Compound  Space group  System  Functional  Result
wurtzite BeO  P63mc  B on Be's site next to interstitial H, charge 0, Cs symmetry  r2SCAN  bond length H-B (at the defect) 1.141 Å; net spin moment 0 μB
BN  F-43m  vacancy of N next to interstitial H, charge 0, C3v symmetry  HSE06 at r2SCAN's lattice  bond length H-B (at the defect) 1.109 Å